Task: estimate the r2SCAN+rVV10 result for the band of the O-C stretch of CH3 bonded to O (the 2nd highest in wavenumber of 3 such; one mode per cell) at the reacting site before the step O-H* + O-Hf(OMe)3* → (O)2Hf(OMe)2* + MeOH (earlier: Hf(OMe)4 monomer binds at O-H and loses OMe as MeOH) on OH-terminated amorphous SiO2 (4.1 OH nm⁻²) (1.5 nm² cell) (remark: one small patch, and a learned potential made the glass).
Answer: mean bond length ⟨r⟩ of the stretching bonds 1.404 Å and Cartesian interatomic force constant along the bond 22.5 eV/Å²